DFT results

BaCrSb$_{2}$ (space group #139), at 6 GPa by DFT (PBE) => magnetic moment per atom 0.00 μB per atom
Fe$_{2}$Pd (space group #187) by DFT (PBE) => magnetic moment per atom 1.94 μB per atom
MnAu2 (space group I4/mmm), +0.8% biaxial strain in the (001) plane by DFT (PBEsol) => magnetic moment per atom 1.33 μB per atom [experiment: unstrained MnAu2 (I4/mmm): saturation moment per atom 1.16 μB (in a saturating field, field-induced ferromagnetic state, above 20 kOe)]
Ba$_{2}$ZrVS$_{6}$ (space group #164), -1.5% biaxial strain in the (11-20) plane by DFT (PBE) => magnetic moment per atom 0.04 μB per atom